Simulation summary

Within r2SCAN+rVV10, a surface Ti atom (bonded to 8 Si, and to O of the adsorbate; level with the adsorbate-free surface's top heavy atom; one of 2 alike) beside intact adsorbed HCOOH on clean (001) face of TiSi<sub>2</sub> in the C54 structure (areal coverage of 0.64 per square nanometer) (remark: the thin slab distorts; the surface is metastable, as it has a lower form) is found to have a shortest Ti–Si bond of 2.55 Å, a maximum bond distance r<sub>max</sub>(Ti–Si) of 2.92 Å and a Ti–O(ads) bond length of 2.29 Å.